With transition-state theory on HSE06-D3(BJ)//r²SCAN+rVV10, we obtain for the reaction RuO4 → RuO4* (in which the surface's Si-N bond parts) at a full inhibitor layer of methanesulfonic acid (bound by MeSO3H + NH2* → CH3SO3* + NH3; 3.4 per nm²), less one molecule per cell, on a-Si₃N₄ with an areal density of 4.3 per nm² for NH₂ and 4.3 per nm² for NH (1.16 nm² cell, gas at 10 Pa) (remark: not checked against measurements; a structure isn't fully relaxed; from a constrained structure, not a true saddle; its edge-sharing tetrahedra may be unusually reactive; one patch of a glass that a learned potential made; the final products' energy is unknown; the slab has a lower form; with estimated vibrations) a lg(r_net / s⁻¹) per site, competing pathways excluded, T = 150 °C of -34.2, a lg(r_net / s⁻¹) per site, competing pathways excluded, T = 250 °C of -27.5 and a lg(r_net / s⁻¹) per site, competing pathways excluded, T = 350 °C of -22.9.

Calculations on a Ga atom (bonded to 5 O; 2.75 Å from the defect) at an O vacancy holding one H (charge -1; as H on metal; the missing O was bonded to 1 In, 1 Ga and 1 Zn; nearest metals In at 1.9 Å, Ga at 2.1 Å, Zn at 2.1 Å, Ga at 2.8 Å and Ga at 3.2 Å) in InGaZnO₄ (amorphous) with r2SCAN (remark: such values missed their lab check; a learned potential made the glass; it may ionize in a larger cell; metals trap two of the electrons, and in HSE06 such forms are almost never as stable as charge +1) yield a C_Q (e²qQ/h) of ⁷¹Ga of 18.9 MHz and an EFG asymmetry parameter η of 0.64.

With PBE0-D3(BJ)//ωB97X-D3(BJ), we obtain for non-resonant production of the Se⁺/H⁻ ion pair by electron impact on gaseous SeH (remark: not checked against measurements) a 0 K thermochemical threshold energy of 12.32 eV.

Calculations on RhCl₂⁺ formation from gas-phase RhCl₃ (e⁻ + RhCl₃ → RhCl₂⁺ + Cl + 2e⁻) with ωB97M-V//ωB97X-D3(BJ) (remark: not checked against measurements; a ground state's spin is unsure) yield a 0 K thermochemical threshold energy of 12.28 eV.

With LAK on r²SCAN geometries, we obtain for a Zn atom (bonded to 4 O; 3.46 Å from the defect) at an O vacancy holding one H (charge -1; as H on metal; the missing O was bonded to 2 Ga and 1 Zn; nearest metals Ga at 1.9 Å, Zn at 1.9 Å, Ga at 2.4 Å, Zn at 3.2 Å and Ga at 3.3 Å) in amorphous Ga-Zn oxide (Ga:Zn = 1:1) (remark: such values missed their lab check; a learned potential made the glass; metals trap two of the electrons, and in HSE06 such forms are almost never as stable as charge +1) an electric quadrupole interaction constant C_Q(⁶⁷Zn) of -14.2 MHz.

With LDA on r²SCAN+rVV10 geometries, we obtain for a shorted FeCAP made of (001)-oriented Pca21 Hf₀.₅Zr₀.₅O₂ and Mo(110) electrodes (8 cation planes thick, ordered alloy, bcc Mo strained to fit the film, abrupt single-domain model, polarization counted from cubic fluorite, with 1/2 H added for each outermost cation at its top interface, polarized away from the top interface) (remark: not checked against measurements) an E⊥ in the film (normal to the film plane, negative if opposing P) of -0.9 MV/cm.

Calculations on the reaction of PtCl₂(CO)₂ with HI to form PtClI(CO)₂ and HCl in the gas phase with CCSD(T)//ωB97X-D3(BJ) (remark: the same calculation in ωB97M-V missed its lab check on activation energies; its basis overbinds saddles with such heavy atoms, so the barrier is probably too low) yield an activation enthalpy ΔH‡ at 298 K for the singlet pathway from isolated reactants of 51.9 kJ/mol.

With HSE06, we obtain for HfO₂ in the monoclinic P21/c phase, Gd substituting on 3.12% of cation sites and F on 1.56% of anion sites (stress-free, one quasi-random Hf31GdO63F cell) (remark: not checked against measurements) a shortest cell edge in the pseudocubic setting of 5.143 angstrom, an intermediate-length cell edge in the pseudocubic setting of 5.184 angstrom and a max(apc, bpc, cpc) of 5.315 angstrom.

With rev-vdW-DF2, we obtain for Ti(NH₂)(HI)* dissociation into Ti(NH₂)* and HI* on the N/Ti-terminated TiN(100) surface (remark: this method missed its lab check; the top lies below the separated reactants or products) an activation energy from the adsorbed reactant of 0.55 eV.

With LDA, we obtain for layered hexagonal (held flat) GaN with In on 33.3% of the cation sites (clamped to the wurtzite phase's (0001) plane at -3% biaxial strain, one quasi-random Ga32In16N48 cell) (remark: not checked against measurements) a lattice constant a of 3.170 angstrom and a unit-cell dimension along the c axis of 6.011 angstrom.

Calculations on a single Pt adatom on one layer of pseudomorphic Pt on Ru(0001) with r²SCAN+rVV10 (remark: the added element's arrangement is assumed) yield a closest Pt separation at the energetically most favourable adsorption site of 2.59 angstrom, a perpendicular height over the clean surface's highest atom, in the most favorable site of 2.03 angstrom, an atoms-in-molecules (AIM) charge at the lowest-energy site of -0.08 e, an absolute Hirshfeld spin moment of the adatom at its most stable site of 0.00 Bohr magnetons and a hcp-site energy referenced to the fcc site of 0.026 eV.

Calculations on a Zn atom (bonded to 3 O and 1 H; to 4 O without the defect; 1.67 Å from the defect) at interstitial H (charge -1; as H on metal; nearest metals Zn at 1.7 Å, Zn at 1.7 Å, Ga at 2.8 Å, Ga at 3.0 Å and Ga at 3.4 Å) in amorphous In-Ga-Zn-O (In:Ga:Zn = 1:3:2) with r2SCAN (remark: such values missed their lab check; a learned potential made the glass; usually not the lowest form at this charge) yield an electric quadrupole interaction constant C_Q(⁶⁷Zn) of -21.9 MHz and an EFG asymmetry parameter η of 0.75.

Calculations on neutral aqueous hydrolysis of SiH(GeH₃)(SiH₃)–GeH₃ (a cluster mimicking SiGe) at the Si–Ge bond (3 further explicit waters, in pure water, associative path) with PBE0-D3(BJ)/SMD//B3LYP-D4 (remark: this method missed its lab check; in ωB97M-V/SMD it lies below a neighboring minimum, so is no barrier from that side) yield a ΔG_TS1 vs. isolated reactants (Si–O bond making plus 2 H transfers, T = 25 °C) of 107.1 kJ/mol.

Calculations on the gas-phase reaction SiCl(OH)3 → Si(OH)3 + Cl with a collision-limit estimate on PBE0-D3(BJ) (remark: not checked against measurements) yield an upper bound on log10(k∞/s⁻¹) at 200 °C of -36.2, an upper bound on log10(k∞/s⁻¹) at 300 °C of -26.9 and an upper bound on log10(k∞/s⁻¹) at 400 °C of -20.3.

With RPBE at r²SCAN's lattice, we obtain for Y substituting for Hf next to a H interstitial in monoclinic HfO₂ [No. 14] (charge 0, C1 symmetry, local vibrational mode: the highest of 2, mainly a stretch of O-H) a harm. freq. of 3448 cm-1.

Calculations on AlMe2Cl adsorbed on AlN(0001), with three F for every four top Al atoms (coverage 1.00 per nm², intact) with HSE06-D3//r²SCAN+rVV10 (remark: not checked against measurements; the slab has an unscreened polarization field; at best metastable, as a reacted form is lower in r2SCAN+rVV10; a bond of the surface opens) yield an energy of adsorption from one-half of an isolated [(CH3)2AlCl]2 molecule of -2.80 eV.

With rev-vdW-DF2 on r²SCAN+rVV10 geometries, we obtain for the reaction Si-H + NH3 → Si-NH2 + H2 of one molecule with one Si-H bond in hydrogenated amorphous silicon nitride (SiN:H) with 20% H (modelled as Si44N62H26) (at one 1.48 Å bond picked for a low transition state, with the attacked Si bonded to H at 1.48, N at 1.78, N at 1.81 and N at 1.82 Å, and the leaving H to 1 Si) (remark: the same calculation in r2SCAN+rVV10 missed its lab check on reaction energies; the glass is a bond-switching model) an E(reacted glass) + E(gas-phase by-product) − E(pristine glass) − E(gas-phase reactant) of -0.87 eV.

Calculations on gaseous Al(iBu)3 (name: triisobutylaluminium (TIBA)) with ωB97M-V//ωB97X-D3(BJ) (remark: the ion is at best metastable) yield an Al 3p character of the added electron's orbital in the geometry-optimised anion of 62 %, an Al 3s character of the added electron's orbital in the geometry-optimised anion of 13 %, a C 2p character of the added electron's orbital in the geometry-optimised anion of 7 %, a H 1s character of the added electron's orbital in the geometry-optimised anion of 6 %, a weight of the relaxed anion's excess-electron orbital outside the span of the occupied free-atom shells of 9 % and a root-mean-square (RMS) radius of the orbital occupied by the extra electron in the geometry-optimized anion of 2.4 angstrom.

Calculations on L12 ScIr₃ [No. 221] (r2SCAN structure) with r²SCAN + spin-orbit coupling + Boltzmann transport with a constant relaxation time (remark: the same calculation in r2SCAN missed its lab check on Hall coefficients for a constant mean free path) yield a low-field Hall coefficient R0 at T = 295 K of 1.13 ×10⁻¹⁰ m³/C.

With r²SCAN-D4//ωB97X-D3(BJ), we obtain for the gas-phase dissociative ionization e⁻ + Al(EtCp) → Al + EtCp⁺ + 2 e⁻ (remark: not checked against measurements; a ground state's spin is unsure) a 0 K thermochemical threshold energy of 11.56 eV.

Calculations on the gas-phase dissociation CuMe⁺ → Cu + CH3⁺ with ωB97M-V//ωB97X-D3(BJ) (remark: not checked against measurements) yield a 0 K dissociation energy of 3.60 eV.

With CCSD(T)//PBE0-D3(BJ), we obtain for the gas-phase reaction Ge(nPr)4 → Ge(nPr)3 + nPr an enthalpy of bond dissociation at 298 K of 329.6 kJ/mol.

With RPBE//rev-vdW-DF2, we obtain for the reaction Co(iPr-amd)2(g) + 2 SiH3N(CH3)2(g) → CoSi2(s) + 2 HN(CH3)2(g) + 2 CH3CCH(g) + 4 CH3CN(g) + C2H4(g) + 7 H2(g) (iPr-amd: N,N'-diisopropylacetamidinate) (remark: this method missed its lab check, putting depositions too far uphill) a ΔE_elec of reaction of 6.74 eV, a ΔrG at 200 °C, pi = 1 bar for every gas of -3.94 eV, a ΔrG at 300 °C, pi = 1 bar for every gas of -5.83 eV and a ΔrG at 400 °C, pi = 1 bar for every gas of -7.72 eV.

With ωB97X-D3(BJ), we obtain for gaseous Ru(Me-amd) (name: (N,N'-dimethylacetamidinato)ruthenium) (remark: a ground state's spin is unsure) an E_ZPE of 3.560 eV.

With G0W0@r²SCAN + r²SCAN relaxation energies, we obtain for Cu on Al's site in MgAl2O4 spinel [Fd-3m] (remark: less sure for a partly filled d or f shell; the carriers may be the host's own; a charge may not be stable; the host's gap may be too narrow; a doubtful quasiparticle; not converged with the cell's size; not checked against measurements) a (2+/+) defect level above the top of the valence band of 0.69 eV.

With B2GP-PLYP-D3(BJ)//ωB97X-D3(BJ), we obtain for dissociative electron ionisation of an isolated TiH₂F molecule giving neutral TiH₂, F⁺ and 2 outgoing electrons (remark: not checked against measurements) a 0 K thermochemical threshold energy of 23.68 eV.

Calculations on the gas-phase dissociative ionization e⁻ + NiF(dmamp) → NiF + dmamp⁺ (rearranged) + 2 e⁻ (dmamp: 1-dimethylamino-2-methyl-2-propoxo) with ωB97M-V//ωB97X-D3(BJ) (remark: not checked against measurements) yield a 0 K thermochemical threshold energy of 9.19 eV.

With r²SCAN on r²SCAN+rVV10 geometries, we obtain for a surface Ir atom (bonded to 9 Ir, and to C and Mo of the adsorbate; 1.0 Å below the adsorbate-free surface's top heavy atom; one of 3 alike) beside reacted Mo(CO)6 (split into C5MoO5 (on Ir and O) and CO (on Ir)) on Ir(111), with a quarter layer of O in fcc hollows (2×2) (coverage 0.98 per nm²) (remark: other products may be lower) a ground-state Bader charge of Ir of -0.06 e, a Q_Bader of Ir (final state, incl. core-hole charge) of -0.21 e and a CLS_max − CLS_min for Ir 4f7/2 over like atoms (initial state) of 0.34 eV.

Calculations on gaseous Fe(CO)4(OH2)⁺ (doublet, cation of: aquatetracarbonyliron) with ωB97X-D3(BJ) yield a stockholder (Hirshfeld) charge on Fe of 0.10 e, a lowest carbonyl ligand Hirshfeld charge q(CO) of 0.13 e, a most positive Hirshfeld charge on a single CO ligand of 0.16 e, a Hirshfeld charge on the aqua ligand of 0.31 e, a Hirshfeld spin on Fe of 0.93 and a Hirshfeld spin population per carbonyl ligand (minimum value) of 0.01.

With a collision-limit estimate on PBE0-D3(BJ), we obtain for the gas-phase reaction PbH → Pb + H (remark: not checked against measurements; spin-orbit coupling is treated only roughly) an upper bound on log10(k∞/s⁻¹) at 200 °C of -4.9, an upper bound on log10(k∞/s⁻¹) at 300 °C of -1.6 and an upper bound on log10(k∞/s⁻¹) at 400 °C of 0.8.

Calculations on self-trapped holes (peroxide, charge state +2) in amorphous In-Ga-O (In:Ga = 3:1) (on atoms within a few Å of an O site at the top of the valence band, originally bonded to In at 2.01 Å, In at 2.09 Å, In at 2.11 Å) with DD-PBE0 (remark: a learned potential made the glass; not checked against measurements, and a related check on crystals missed; one site in one model) yield a (2+/0) defect level below the bottom of the conduction band of 1.47 eV and a (2+/0) defect level above the top of the valence band of 1.54 eV.

With optB88-vdW//r²SCAN+rVV10, we obtain for the reaction HfCpCl3 → C5H4Cl3Hf* + H* (by C-H scission; HfCpCl3 = trichloro(cyclopentadienyl)hafnium) on bare W(110) (1.13 nm² cell) (remark: r2SCAN+rVV10 missed its lab check on barriers; a lower path may exist; the adsorbed molecule has a nearly broken bond) an activation energy from the adsorbed state of 0.53 eV.